| crystal | symmetry | theory | calculated lowest direct bandgap [eV] |
|---|---|---|---|
| Bi1 Li1 Sr1 | P6_3/mmc, no. 194 | WC | 0.608 |
| Al2 O6 Pb1 Zr1 | P-3m1, no. 164 | B1WC | 2.436 |